Simulation summary

Ge₅SiN₈ (space group No. 6), neutral hydrogen interstitial defect, 28-atom supercell, elemental reference states
functional: PBE
formation enthalpy: 2.11 eV

LiPtIn₂ (space group No. 225), neutral platinum on the indium site, 32-atom supercell, elemental reference states
functional: PET-MAD-S 1.6 (machine-learned potential)
formation enthalpy: 0.17 eV

GeSn3O8 (space group P2/m), neutral Sn-on-Ge antisite, 48-atom cell, from the pure elements
functional: PBE
remark: doubtful: it includes the strain energy of another functional's geometry
formation enthalpy: -0.14 eV

TaNbC₂ (space group No. 166), neutral tantalum on the niobium site, 28-atom supercell, elemental reference states
functional: r2SCAN+SOC
remark: doubtful: it includes the strain energy of another functional's geometry
formation enthalpy: -0.08 eV

Ca₄In₄SbAs₃ (space group No. 160), neutral arsenic vacancy, 24-atom supercell, elemental reference states
functional: PET-OMat-S (machine-learned potential)
formation enthalpy: 2.25 eV

wurtzite zinc monoselenide (space group No. 186), neutral selenium vacancy, supercell size: 36 atoms, chemical potential limit: Se-rich
functional: PBE+D4
remark: doubtful: it includes the strain energy of another functional's geometry
formation enthalpy: 3.78 eV

O3-NaScO₂, neutral scandium vacancy, 28-atom supercell, elemental reference states
functional: BLYP
remark: doubtful: it includes the strain energy of another functional's geometry
formation enthalpy: 12.54 eV

beta-mercury(II) sulfide (space group No. 216), neutral mercury vacancy, supercell size: 32 atoms, chemical potential limit: Hg-rich
functional: LDA
remark: doubtful: it includes the strain energy of another functional's geometry
formation enthalpy: 3.14 eV

MgZn₃O₄ (space group No. 221), neutral oxygen vacancy (next to 2 Mg and 4 Zn), 32-atom supercell, elemental reference states
functional: PBE+D3
remark: doubtful: the cell isn't fully relaxed
formation enthalpy: 4.70 eV

WMoSe2Te2 (space group P3m1), neutral Mo vacancy, 24-atom cell, from the pure elements
functional: LDA
remark: doubtful: it includes the strain energy of another functional's geometry
formation enthalpy: 4.02 eV

GaAs (gallium monoarsenide) (space group No. 119), neutral arsenic vacancy, (001) biaxial strain ε = +1%, 32-atom cell, As-rich limit
functional: LDA
remark: doubtful: it includes the strain energy of another functional's geometry
formation enthalpy: 3.66 eV

Co₃InSnS₂ (space group No. 166), neutral cobalt on the indium site, 28-atom supercell, elemental reference states
functional: PBEsol
formation enthalpy: 2.96 eV